{"compound": "a-InGaZnO4 cooled at a rate of 3 × 10¹² K/s", "system": "O atom (bonded to 1 In, 1 Ga and 2 Zn; 2.87 Å from the defect) at an O vacancy holding two H (charge +2; as one H on metal and a hydroxyl; the missing O was bonded to 3 Ga; nearest metals Ga at 1.6 Å, Ga at 2.1 Å, Ga at 2.7 Å, Ga at 2.9 Å and In at 3.4 Å)", "method": "DFT-r2SCAN", "remark": "such values missed their lab check; a learned potential made the glass; includes a lasting rearrangement of the glass", "¹⁷O C_Q [MHz]": -2.99, "EFG asymmetry parameter η": 0.46}